Simulation summary

β-trisilicon tetranitride, oxygen interstitial migration, -2 charge state by RPA+ on r2SCAN's orbitals (remark: this method missed its lab check) -> E_mig for diffusion along [0 0 1] 0.52 eV
Li₂AlO(BO₃) (#14), (001) facet, O-terminated, with B beneath by r2SCAN meta-GGA -> specific surface energy 1.6 J/m^2